When AlIn₂N₂Sb (P3m1) is calculated with r2SCAN+SOC, the formation energy per atom is -0.24 eV/atom. We ran PET-OMat-S+D3(BJ) (machine-learned potential) on Mg₅SrAs₄ (P-3m1) and found that its formation energy per atom is -0.77 eV/atom. When MgPtPdSn (F-43m) is calculated with GGA-PBEsol, the formation energy per atom is -0.68 eV/atom. When YLuSbTe (C2/m) is calculated with GAM, the formation energy per atom is -0.60 eV/atom. When CsMnSe2 (I-4m2) is calculated with r2SCAN meta-GGA, the formation energy per atom is -0.99 eV/atom. When Ag₂BaSiS₃Se (P1) is calculated with optB88-vdW, the formation energy per atom is -1.01 eV/atom. We ran r2SCAN+D3(BJ) on TaY₃O₇ (Cmcm) (remark: doubtful: it includes the strain energy of another functional's geometry) and found that its formation energy per atom is -3.76 eV/atom. We ran DFT-LDA on AgGaSe2 (P3m1) and found that its formation energy per atom is -0.26 eV/atom. Experimentally, AgGaSe2 (I-42d) has a formation enthalpy of -0.6203 eV/atom (298 K, EMF). When TaZr₃N₄ (Pmm2) is calculated with r2SCAN meta-GGA, the formation energy per atom is -1.72 eV/atom. We ran GGA-PBEsol on thortveitite-type Lu₂Si₂O₇ and found that its formation energy per atom is -3.30 eV/atom. We ran rMS-RPBEl on LuInF4 (C2/c) (remark: doubtful: it includes the strain energy of another functional's geometry) and found that its formation energy per atom is -3.02 eV/atom. When MgGeTe₂ (P6₃mc) is calculated with r2SCAN meta-GGA (remark: doubtful: it includes the strain energy of another functional's geometry), the formation energy per atom is -0.40 eV/atom.